{"compound": "monoclinic Na3ScSb2S6", "space_group": "C2/m", "method": "DFT (r2SCAN)", "electron mass (along b) [m_e]": 0.41, "electron mass (along a) [m_e]": 0.41, "electron mass (normal to the ab plane) [m_e]": 19}